Crystal	Space group	Functional	Remark	ΔE_f [eV atom⁻¹]
Co3Ga	Fm-3m, #225	RPA@PBEsol	doubtful: it includes the strain energy of another functional's geometry	-0.13
Tl2NbBr4I2	I4/mmm, #139	DFT-r2SCAN	-	-1.02
SrPdAs2O6	R3m, #160	DFT-r2SCAN	-	-1.33
Fe7InN2	P4/mmm, #123	DFT-PBEsol	-	-0.15
CoCu3Al6	P3m1, #156	SCAN	doubtful: it includes the strain energy of another functional's geometry	-0.39
HgScAu	P-62m, #189	SG4	-	-0.58
Sn4Si3	R3m, #160	DFT (LDA)	doubtful: it includes the strain energy of another functional's geometry	0.17
Ni7PtAl4	Pm, #6	DFT-HSE06	-	-0.59
CaIn2Te4	I422, #97	SCAN	doubtful: it includes the strain energy of another functional's geometry	-0.73
Ti7W6	R-3m, #166	SevenNet-l3i5 (machine-learned potential)	-	0.00
RbZnInCl6	P312	PBEsol+D3	-	-1.51
Sn3Si3C4Ge2	Pmm2, #25	DFT-HSE06	doubtful: it includes the strain energy of another functional's geometry	0.33
B6P3AsSb2	P3m1, #156	DFT-HSE06	-	-0.02
Li2Ba2SbBi	P-6m2	DFT-HSE06	-	-1.05
Y2Pd5Si2	P4/mmm	DFT-HSE06	-	-1.12
Sn3Ge5Se8	Cm	PET-MAD-S 1.6 (machine-learned potential)	doubtful: it relaxed to a cell whose proportions differ from the given one's by over 8%	-0.25
Cd3Zn5Se4Te4	R3m	BEEF-vdW	doubtful: it includes the strain energy of another functional's geometry	-0.51
Sc2SnN	P63/mmc	DFT-r2SCAN	-	-1.43
Mg4Sn3GeAs8	P1	DFT-r2SCAN	-	-0.40
UPtGe	P-62m, #189	DFT-PBEsol	-	-0.44
Al3N2Sb	Immm, #71	DFT-PBEsol	-	-0.35
Au4Ge	P4/nbm	DFT-r2SCAN	-	0.08
ZrMn2Pd9	P4/mmm, #123	WC	doubtful: it includes the strain energy of another functional's geometry	-0.43
LaAu4Sn3	P4/mmm	DFT-r2SCAN	-	-0.40
Zn4Se2STe	I-42m, #121	DFT-PBEsol	-	-0.62
Ag2MgCl2Br2	Cmmm, #65	DFT-r2SCAN	-	-1.18
BaSrIr2O6	P3m1	rev-vdW-DF2	doubtful: it includes the strain energy of another functional's geometry	-1.77
LiAg3C4N4S4	P1, #1	DFT-PBEsol	-	0.11
Zr4CN	Cmmm, #65	DFT-r2SCAN	-	-1.08
Ge2Sn3S2Se8	P3m1, #156	rev-vdW-DF2	-	-0.26
AgFe2GaTe4	Aem2, #39	DFT-PBEsol	not the ground state	0.11
Mo6SnGa	P4/mmm, #123	DFT (LDA)	doubtful: it includes the strain energy of another functional's geometry	0.17